According to ωB97M-V/SMD//B3LYP-D4, aqueous Si–N cleavage of the Si(NH$_2$)$_3$-N(SiH$_3$)$_2$ cluster model of SiN_x with water as the reactant and H$_3$PO$_4$ as the promoter (microsolvated by 3 extra waters, 1 mol/L etchant, associative route) (remark: this method missed its lab check; in ωB97M-V/SMD it lies below a neighboring minimum, so is no barrier from that side) has a ΔG (separated reactants → TS5, H transfer, T = 25 °C) of -47.7 kJ/mol.
At the PBE0-D3(BJ)/SMD//B3LYP-D4 level, the aqueous cleavage of the Ge-N bond of GeF3-NHGe(OH)3 (a cluster model of the oxidised surface of a nitride of Ge) by HCl (3 further explicit waters, etchant at 1 mol/L, its parts already together, associative path) (remark: this method missed its lab check; no saddle was found, so a constrained structure stands in for it) shows a relative Gibbs energy of transition state 5 (Ge–N scission, 25 °C, separated reactants = 0) of -14.4 kJ/mol.
According to PBE0-D3(BJ)/SMD//B3LYP-D4, H$_3$PO$_4$-mediated Si–N bond scission by water at the SiF$_2$-NH unit of the SiF$_2$NH(SiH$_2$NH)$_3$ ring (silicon nitride cluster model, aqueous phase) (microsolvated by 3 extra waters, 1 mol/L etchant, associative route) (remark: this method missed its lab check; in ωB97M-V/SMD it lies below a neighboring minimum, so is no barrier from that side) has a ΔG(TS5) vs. separated reactants (2 H transfers, 25 °C) of -17.8 kJ/mol and a Gibbs energy of the sixth transition state relative to the separated reactants (3 H transfers, 25 °C) of 15.6 kJ/mol.